First-principles data

vdW-DF predicts that TiNb3Al12 (Im-3m) (remark: doubtful: it includes the strain energy of another functional's geometry) has an enthalpy of mixing ΔH_mix from the Pm-3m end members TiAl3 and NbAl3 of -1.792 meV atom⁻¹.